GGA-PBEsol gives Ce substituting for Ti (12-fold site) in Ti5Te4 in I4/m (1 in 15) a substitutional energy of 0.78 eV.